Computed values

At the HSE06 level, Ti$_3$HfCN$_3$ [No. 107] shows a calculated energy band gap of 0.00 eV.
At the PET-OMat-S (machine-learned potential) level, the nickel tin silicide Ni$_{10}$SnSi [No. 12] shows an atomic volume of 11.5 Å³/atom.
At the r²SCAN+D3(BJ)-ATM level, Mg5S3SeTe [Imm2] (at 0.5 GPa) shows an average high-frequency dielectric constant of 4.175 and a directionally averaged long-wavelength refractive index of 2.043.
At the MACE-MPA-0 (machine-learned potential) level, MoCr$_7$ intermetallic [No. 139] ((001) plane strained biaxially by -1%) shows a frequency of the lowest Γ-point optical mode (negative values denote imaginary frequencies) of 158.9 cm^-1.
According to LDA, Cd3HgS2Se2 [R3m] has an atomic volume of 25.9 Å³/atom.
According to DD-r²SCANH, BaGeAs$_2$O$_8$ [No. 12] ((001) plane strained biaxially by +1%) has a calculated direct gap E$_g$,dir of 7.086 eV.
According to PBEsol, SrMgNI [No. 164] (remark: doubtful) has a static ε$_r$ of 19.5.
According to rigid-ion Morse (force field), Ca4Sc6O13 [I-43m] has a bulk elastic modulus of 71 GPa.
According to AM05, TaNbGe$_3$As [No. 8] (remark: doubtful: it includes the strain energy of another functional's geometry) has a ΔH$_f$ of -0.17 eV atom⁻¹.
At the r2SCAN level, Pt5Au [P4/mmm] (+2.4% biaxial strain in the (001) plane, other dimensions held) shows a DOS near E$_F$ (about ±0.2 eV) of 1.452 states/eV per atom, an E$_{strain}$ of 26.55 meV per atom and an average in-plane normal stress (+ tensile, − compressive) of 10.53 GPa.
According to MACE-MPA-0 (machine-learned potential), the barium tin lead oxide Ba$_2$SnPbO$_6$ [No. 12] (+2% strain along the [100] axis, no transverse cell relaxation) has a frequency of the lowest Γ-point optical mode (negative values denote imaginary frequencies) of 13.31 cm^-1.
According to WC, TaMoRhPt intermetallic [No. 47] has an atomic volume of 15.2 Å³/atom.